DFT results

r2SCAN+U predicts that Fe3CrSb2(PO4)6 in R3 has an on-site magnetic moment m_Cr of -2.44 μ_B.
r²SCAN predicts that Mn4NiIrAl2 in P-4m2 has an on-site magnetic moment m_Ni of 0.36 μ_B and an on-site magnetic moment m_Ir of 0.12 μ_B.
r²SCAN predicts that La2ScAu2 in P4/mbm has an on-site magnetic moment m_Sc of 0.06 μ_B.
r²SCAN predicts that V4Fe2N in Fd-3m has an on-site magnetic moment m_Fe of 2.28 μ_B.